DFT results

[r2SCAN+U] Na5CrP2O8F2 (P-3): magnetic moment = 0.2 μB per atom
[r²SCAN] AuPd2Y5 (I4/mcm): magnetisation = 0.038 T, spin polarisation at Fermi level = 3 %
[r2SCAN+rVV10] CdGeI4 (C2/m): electrons per atom (filled shells, Cd 4d) = 10, band centre from the valence band top (filled shells, Cd 4d) = -8.24 eV, electrons per atom (filled shells, Ge 4s) = 2.0, band centre from the valence band top (filled shells, Ge 4s) = -6.42 eV, electrons per atom (filled shells, Ge 4p) = 1.9, electrons per atom (filled shells, I 5p) = 5.3
[r²SCAN] Co3MnC (Pm-3m): magnetisation = 1.70 T, spin polarisation at Fermi level = 56 %